Calculated properties

Sn3SSe2Te3 (P3m1) (lattice parameters set to Pt3SSe2Te3 values) was studied in HSE06, where its calculated band gap equals 0.00 eV.
Pb2Zn2S3Te (P3m1) was studied in HSE06, where its calculated band gap equals 1.18 eV.
Ba2LaTaO6 (R-3) (+2.4% uniaxial strain along [1-100]) was studied in LDA (remark: doubtful: the cells may differ in a second way, such as a distortion that only some of them made, so their differences needn't come from the stated change), where its calculated band gap equals 3.50 eV.
Within r2SCANh, InGa2Sb3 (I-4m2) (at 3 GPa) is found to have a calculated band gap of 0.91 eV.
the Nb-Ta-Mo compound Nb2TaMo3 (Cmm2) was studied in HSE06, where its calculated band gap equals 0.00 eV.
the Ag-Cu compound AgCu5 (P4/mmm) (at 10 GPa) was studied in rev-vdW-DF2, where its calculated band gap equals 0.00 eV.
In3P2As (Pmn21) was studied in HISS, where its calculated band gap equals 1.26 eV.
Bi2InSbTe6 (Cm) was studied in HSE06+D3(BJ), where its calculated band gap equals 0.68 eV.